Computed values

PBEsol on r2SCAN+rVV10 geometries run on a (100) superlattice of rutile TiO2 and GeO2, 5 and 1 cation planes in turn, stress-free, space group P2/m, the ideal rutile cell's axes (remark: not checked against measurements) finished: average a-axis dynamical effective charge of titanium = 5.68 e, mean Born effective charge Z*_bb of Ti = 5.88 e, mean Z*_cc(Ti) = 7.65 e, average a-axis dynamical effective charge of germanium = 6.10 e, mean Born effective charge Z*_bb of Ge = 5.23 e, mean Z*_cc(Ge) = 4.47 e
r2SCAN+SOC + Boltzmann transport with a constant relaxation time run on LaRuSi [P4/nmm, #129], r2SCAN structure (remark: the same calculation in r2SCAN missed its lab check on Hall coefficients for a constant mean free path; a component's sign depends on the scattering that is assumed) finished: normal Hall coefficient at 295 K (low field along a, negative for n-type conduction) = -1.43 ×10⁻¹⁰ m³/C, low-field ordinary Hall coeff. (295 K, B ∥ c, n-type negative) = 2.00 ×10⁻¹⁰ m³/C, orientationally averaged weak-field ordinary Hall coefficient at 295 K = -0.286 ×10⁻¹⁰ m³/C
r²SCAN run on ruthenium metal (Ru) [P6_3/mmc, #194], Li on a lattice site (remark: not checked against measurements) finished: impurity formation energy of Li with μ_Li = E_bulk(Li) = 1.04 eV
HSE06 on r2SCAN geometries run on one additional Ga atom in an sp²-bonded amorphous BN network, mean over cells' lowest sites (remark: not checked against measurements; the glass is a bond-switching model; charge or spin leaves the guest in some cells; an electronic state is unsure; a charge between them is left out, as it didn't stay on the guest; inside a band) finished: transition level ε(3+/+) measured from the VBM = -0.30 eV
a collision-limit estimate on CCSD(T)//PBE0-D3(BJ) run on gas-phase reaction GeF2(OH)2 → GeF2(OH) + OH (remark: not checked against measurements) finished: upper bound on log10(k∞/s⁻¹) at 200 °C = -30.8, upper bound on log10(k∞/s⁻¹) at 300 °C = -22.2, upper bound on log10(k∞/s⁻¹) at 400 °C = -16.2
rev-vdW-DF2 run on AlH(N(CH3)3)* → Al(N(CH3)3)* + H* on Ir(111) (remark: this method missed its lab check; a bond is so stretched that an adsorbate may be little more than its pieces) finished: E_a from the adsorbed reactant = 0.14 eV
LDA run on vertical heterostructure of bottom MoS2 (AbA), middle WS2 (CaC) and top WS2 (AbA) monolayers, sites lettered from the bottom, anions in capitals, strained to a common lattice (remark: not checked against measurements) finished: in-plane lattice constant = 3.127 Å, potential step (top vacuum minus bottom vacuum) = 45.0 mV, 2D electric polarization along the upward surface normal = 0.398 pC/m
ωB97M-V//ωB97X-D3(BJ) run on gas-phase DEA reaction C2H5I + e⁻ → CH3CHI + H⁻, parent molecule: iodoethane (remark: not checked against measurements) finished: thermochemical threshold at 0 K = 3.41 eV
transition-state theory on HSE06-D3(BJ)//r2SCAN+rVV10 run on Si(110) with a single fluorine atom chemisorbed on each first-layer silicon atom, etch step (*Si)(*SiF)2SiF + HF(g) → (*Si)(*SiF)SiF2 + *SiHF (HF breaking the Si-Si chain bond), 1.25 nm² cell (remark: r2SCAN+rVV10 missed its lab check on barriers) finished: log₁₀[r(1 Torr, 25 °C)/s⁻¹] for reaction from the gas phase (r per free site) = -28.5, log₁₀[r(1 Torr, 250 °C)/s⁻¹] for reaction from the gas phase (r per free site) = -15.0, log₁₀[r(1 Torr, 600 °C)/s⁻¹] for reaction from the gas phase (r per free site) = -7.7, log10(k/s⁻¹) for barrier crossing from the adsorbed state at 25 °C = -22.1
LAK on r2SCAN geometries run on amorphous In-Ga-Zn oxide (In:Ga:Zn = 1:4:1), O atom (bonded to 2 Ga and 1 Zn at 1.84 to 2.06 Å), defect-free, quenched sample 1 (remark: such values missed their lab check; a learned potential made the glass) finished: C_Q (e²qQ/h) of ¹⁷O = 5.66 MHz
r²SCAN run on niobium mononitride (NbN) [Fm-3m, #225], in tension along [100], other stresses relaxed (remark: in r2SCAN the structure is unstable, or nearly so, even before it's strained) finished: volume change at 1% tensile strain = 0.7 %, volume change at 2.5% tensile strain = 1.6 %, volume change at 5% tensile strain = 3.2 %, volume change at 7.5% tensile strain = 4.7 %, volume change at 10% tensile strain = 6.3 %, volume change at 12.5% tensile strain = 7.9 %
rev-vdW-DF2 with spin-orbit coupling run on 5-layer stack of WS2 in AbA CaC AbA BaB AcA stacking, sites lettered from the bottom, anions in capitals (remark: not checked against measurements) finished: valence-band maximum (VBM) at Γ vs. vacuum above the slab = -5.426 eV, projected weight of the highest-energy valence band state on layer 1 from the bottom = 4 %, projected weight of the highest-energy valence band state on layer 2 from the bottom = 17 %, projected weight of the highest-energy valence band state on layer 3 from the bottom = 35 %, projected weight of the highest-energy valence band state on layer 4 from the bottom = 33 %, projected weight of the highest-energy valence band state on layer 5 from the bottom = 10 %
rev-vdW-DF2 run on clean Cu(100) single-crystal surface, ordered monolayer of the thiol C10H5F17S (R-SH → RS* + ½ H2, R = 1H,1H,2H,2H-perfluorodecyl), 3.16 molecules per nm², 1 per cell (remark: not checked against measurements; without the metal adatoms that real thiolates bind) finished: energy change per molecule on reaction of the gas with the uncoated surface (negative if energy is released) = -2.07 eV, reaction energy per unit area relative to the uncoated surface and gas-phase molecules (negative = favorable) = -6.5 eV/nm²
rev-vdW-DF2 run on Mo–O bond scission in MoO* to give Mo* and O* on C-modified Mo(110) (7.1 C adatoms per nm²), 1.12 nm² cell (remark: this method missed its lab check on clean surfaces' barriers; the layer has a lower arrangement that the search missed; the surface itself rearranges; the layer rearranges into a higher form than its reference, and a lower one may exist; the search may have missed a lower arrangement of the layer; may include a further rebuilding of the surface; only an estimate, as no saddle converged) finished: ΔE_a,app (covered − clean), with gas-phase reference states = -1.28 eV
HSE run on monoclinic HfO2 [P21/c], Mg on Hf's site next to a vacancy of O, charge +1, spin 1/2, on the O site with 3 Hf at a mean 2.08 Å, about C1 symmetry, nucleus: Mg with 6 O at 2.07 to 2.18 Å, part of the defect, 2.18 Å from the atom with the most spin (remark: this charge is never the stable one) finished: C_Q(²⁵Mg) = -8.59 MHz, η = 0.74, net spin within the atom's Voronoi cell = -0.003 electrons, s-projected spin magnetization within the atom's PAW sphere = -0.001 electrons, spin-up minus spin-down p occupation in the atom's PAW sphere = -0.001 electrons
HSE06 ΔSCF on r2SCAN+rVV10 geometries run on a-SiO2 (4.1 OH/nm²), C atom (in CH3In; bonded to 3 H and In) of the adsorbed product of the step O-H* + O-InMe2* → (O)2InMe* + CH4 (earlier: InMe3 binds at O-H and loses Me as CH4), coverage 0.69 per nm² (remark: not checked against measurements; one small patch, and a learned potential made the glass; the surface is metastable, as it has a lower form; the product may have lower forms) finished: C 1s core-level shift (CLS) referenced to C with 3 H and one In as bonded neighbors in the free TMIn molecule = 1.17 eV
r²SCAN run on antipolar orthorhombic (Pbca) HfO2 with Ce on 6.25% of the cation sites, with the dopants filling adjacent cation planes in turn, normal to the polar phase's c axis, stress-free, Hf30Ce2O64 cell finished: shortest lattice parameter of the pseudocubic cell = 5.039 Å, length of the middle pseudocubic axis = 5.089 Å, pseudocubic long-axis length = 5.249 Å
r²SCAN run on amorphous phase of In-Ga-Zn-O with 4:2:3 cation stoichiometry, In atom (bonded to 5 O at 2.09 to 2.18 Å), defect-free, quenched sample 1 (remark: such values missed their lab check, which had only other elements; a learned potential made the glass) finished: ¹¹⁵In nuclear quadrupole coupling constant (C_Q) = 202 MHz, quadrupole asymmetry parameter η = 0.17
transition-state theory on rev-vdW-DF2//r2SCAN+rVV10 (no better than guessing on published processes) run on OH-terminated amorphous WO3 (4.1 groups/nm², a model for natively oxidized W) compared to OH-terminated amorphous HfO2 (6.7 groups/nm²), initial uptake of MoO2Cl2 after the inhibitor butanethiol (100 Pa; a full layer wherever it stays), precursor at 10 Pa (remark: this method missed its lab check on sticking probabilities; first steps on ideal surfaces, not a film's selectivity; one patch of a glass that a learned potential made; the limits are for a further step that takes 1 s or no time; this approach missed its lab check on selectivity; uptake on oxidised W is rough) finished: lower bound on log₁₀(r_W,ox/r_HfO2) for oxidized W at 250 °C = -2.9, upper limit of log10 of the uptake rate on oxidised W over that on HfO2 at 250 °C = 3.2
HSE06 (relaxed in HSE06) run on interstitial fluorine in amorphous indium gallium zinc oxide (In:Ga:Zn = 1:1:2), at a site where it rests at charge -1 as a fluoride ion, with F bonded to Zn at 2.05 Å, In at 2.12 Å, Fermi level at the conduction band minimum, against ½F2 (remark: a learned potential made the glass; not checked against measurements; one site in one model) finished: E^f (q = -1) = -3.17 eV
r2SCAN+SOC + Boltzmann transport with a constant relaxation time run on hexagonal HfRuP, r2SCAN structure (remark: the same calculation in r2SCAN missed its lab check on Hall coefficients for a constant mean free path; a component's sign depends on the scattering that is assumed; so anisotropic that a polycrystal's value can lie far from the mean) finished: normal Hall coefficient at 295 K (low field along a, negative for n-type conduction) = -0.872 ×10⁻¹⁰ m³/C, low-field ordinary Hall coeff. (295 K, B ∥ c, n-type negative) = 17.6 ×10⁻¹⁰ m³/C, orientationally averaged weak-field ordinary Hall coefficient at 295 K = 5.30 ×10⁻¹⁰ m³/C
ωB97M-V//ωB97X-D3(BJ) run on gas-phase dissociation SnH3(iPr)⁻ → SnH2(iPr) + H⁻ (remark: not checked against measurements; the ion is at best metastable) finished: dissociation energy D_0 = 1.90 eV
rev-vdW-DF2 run on 2L InSe in the parallel AbbA BccB structure, at -1% biaxial strain, sites lettered from the bottom, anions in capitals (remark: not checked against measurements) finished: VBM energy with the top-side vacuum level set to zero = -5.898 eV, CBM vs. vacuum (top surface) = -4.789 eV
transition-state theory on optB88-vdW//r2SCAN+rVV10 run on amorphous WO3 surface bearing 4.1 OH groups per square nanometer, a model of the native oxide on W metal, reaction SiMe3(NMe2) → SiMe3* + NMe2* (SiMe3(NMe2) = (dimethylamino)trimethylsilane), 1.46 nm² cell, gas at 10 Pa (remark: r2SCAN+rVV10 missed its lab check on sticking probabilities; one patch of a glass that a learned potential made; with estimated vibrations) finished: common logarithm of the forward reaction rate coefficient (per second, from the adsorbed state) at 250 °C = 4.8